We ran DFT-PBE on the (010) monoclinic CuGaSeTe surface (space group Cc, no. 9) (slab thickness = 12.5 Å) and found that its ionization potential is 4.9 eV.

When the (0001) surface of NbC (space group P63/mmc) (11.1 Å film) is calculated with RPBE, the work function is 3.4 eV. When NbC (Fm-3m) is measured, the work function is 3.8 eV.

When P substituting for Ge in Si2CGe (space group P3m1) (1 in 9) is calculated with DFT-PBEsol, the density of states within about 0.4 eV of the Fermi level is 0.246 states/eV per atom.

We ran DFT (LDA) on LaScTa2O8 (space group C2) and found that its density is 7.856 g/cm³, its mean distance to the nearest neighbour is 1.957 Å, its lattice constant a is 6.872 Å, its lattice constant b is 10.79 Å, its lattice constant c is 4.987 Å and its β of the conventional cell is 129.6 °.

We ran DFT-PBE on the point defect B_C in a sheet of C (carbon) (biaxially strained in plane by +3.2%, doped at 1 in 32) (remark: doubtful: it includes the strain energy of another functional's geometry) and found that its substitution energy is 0.6 eV.

We ran DFT-PBEsol on rhombohedral Sc6InN7 (space group R-3m, no. 166) and found that its lattice constant a is 3.188 Å and its lattice constant c is 54.35 Å.

When the (001) surface of Li2MnCoAs2 (space group P-4m2) (6.2 Å film) is calculated with DFT-PBE (remark: doubtful), the mean distance to the nearest neighbour is 2.527 Å, the distance between the film's outermost nuclei is 3.981 Å and the shortest distance between two atoms is 2.417 Å.

When monoclinic AlBN2 (space group Cm, no. 8) is calculated with HSE06@PBE, the computed band gap is 4.3 eV.

We ran rev-vdW-DF2 on Ge substituting for B (site 2 of 2) in BN (space group P-6m2) (1 in 18) and found that its lattice constant a is 2.528 Å, its lattice constant c is 7.109 Å, its mean distance from the doped site to its 3 nearest neighbours is 1.810 Å and its change in volume per atom is 11.27 %.

When orthorhombic ordered GaP0.4As0.6 (space group Imm2, no. 44) is calculated with GLLB-SC, the mean electron effective mass is 0.08 electron masses.

We ran DFT-r2SCAN on the (110) cubic Mg2AgZn surface (space group Fm-3m, no. 225) (slab thickness = 9.4 Å) and found that its computed band gap is 0.0 eV.

When the (10-10) surface of wurtzite InSb (space group P63mc) (4.0 Å film) is calculated with DFT-PBEsol, the mean distance to the nearest neighbour is 2.804 Å, the distance between the film's outermost nuclei is 2.235 Å and the shortest distance between two atoms is 2.804 Å.

We ran DFT-r2SCAN on the (110) surface of TiCrN2 (space group P4/mmm) (4.2 Å film) and found that its computed band gap is 0.0 eV.

We ran SevenNet-0 (machine-learned potential) on a neutral Si-on-Ge antisite (site 4 of 4) in Ge4Si (space group Imma) (30-atom cell, Si-rich) and found that its formation energy is 0.0 eV.

When the (11-20) rhombohedral ordered In0.5Ga0.5As0.5Sb0.5 surface (space group R3m, no. 160) (slab thickness = 4.4 Å) is calculated with PBEsol+D3(BJ) (remark: doubtful: it includes the strain energy of another functional's geometry), the surface energy is 0.6 J/m².

We ran BLYP on the (010) facet of orthorhombic HfSiO4 (hafnium silicate) (space group Cmmm, no. 65) (slab thickness = 9.7 Å) and found that its ionization potential is 6.5 eV.

We ran DFT-PBE on Ru2PtNi (space group C2/m) and found that its shortest distance between two atoms is 2.582 Å.

When a (0001)-oriented film of RhPd2 (film thickness ~14 Å, {111}-oriented with respect to the parent cubic axes, Cu in place of the outermost Pd) is calculated with r²SCAN+rVV10, the net magnetic moment is 0.4 μB per atom.

When the (010) surface of MgCd3S2Se2 (space group Cm) (6.3 Å film) is calculated with DFT-PBEsol, the surface energy is 0.4 J/m².

We ran DFT-r2SCAN on the (11-20) rhombohedral ordered Ge0.5Sn0.5S0.5Se0.5 surface (space group R3m, no. 160) (slab thickness = 8.0 Å) and found that its ionization potential is 4.9 eV.

When Bi2As2SeTe5 (space group P2/m) is calculated with PBE+D3(BJ), the formation energy is -0.1 eV per atom.

We ran revPBE+D3(BJ) on the point defect As_S (3-fold site) in monoclinic Sb2S3 (antimony trisulfide) (space group C2/m, no. 12) (1/18 substitution) (remark: doubtful: it includes the strain energy of another functional's geometry) and found that its substitution energy is 1.3 eV.

When a 2D sheet of trigonal indium sulfide (space group P-3m1, no. 164) (1 monolayer) is calculated with HSE06@PBE, the computed smallest direct gap is 2.021 eV. Experimentally, bulk In2S3 (β, I41/amd) has a smallest direct gap of 2.0 eV (300 K, optical).

We ran RPBE on a neutral Ga vacancy (4-fold site) in GaAlNAs (space group P3m1) (32-atom cell) and found that its density of states within about 0.4 eV of the Fermi level is 0.135 states/eV per atom.

When the neutral point defect V_La (7-fold site) in orthorhombic La2Ti2O7 (lanthanum dititanate) (space group Cmc2_1, no. 36) (periodic cell with 44 atoms) is calculated with DFT-PBE, the net spin moment of the cell is 1 μB and the largest spin moment on one atom is 0.516 μB.

When the point defect N_O (site 2 of 3) in monoclinic Ta2O5 (tantalum pentoxide) (space group C2/m, no. 12) (1/20 substitution) is calculated with SCAN (remark: doubtful: it includes the strain energy of another functional's geometry), the substitution energy is 4.9 eV.

We ran DFT-PBEsol on the (100) surface of orthorhombic PtSi (space group Pnma) (5.6 Å film) and found that its density of states within about 0.2 eV of the Fermi level is 0.546 states/eV per atom.

We ran DFT-PBE on the neutral point defect V_N (site 1 of 8) in monoclinic ordered Si0.5Ge2.5N4 (space group Pm, no. 6) (relative to the pure elements, supercell of 28 atoms) (remark: doubtful) and found that its formation energy is 2.2 eV.

We ran DFT-PBEsol on the (110) B2 ruthenium monosilicide surface (slab thickness = 10.3 Å) and found that its mean distance to the nearest neighbour is 2.474 Å, its distance between the film's outermost nuclei is 8.301 Å and its shortest distance between two atoms is 2.428 Å.

When In substituting for W in a sheet of WTe2 (14.3% In) is calculated with DFT-PBE, the height between the outermost atoms is 3.929 Å, the mean distance from the doped site to its 6 nearest neighbours is 2.938 Å and the change in area per atom is 4.770 %.

We ran DFT (LDA) on tetragonal LaTiO3 (lanthanum titanium trioxide) (space group I4/mcm, no. 140) (remark: doubtful: it includes the strain energy of another functional's geometry) and found that its formation energy is -3.6 eV per atom.

We ran DFT-PBEsol on the (11-20) trigonal ordered Sn0.25Ge0.75 surface (space group P3m1, no. 156) (4.2 Å film with H-terminated surfaces) and found that its ionization potential is 5.4 eV.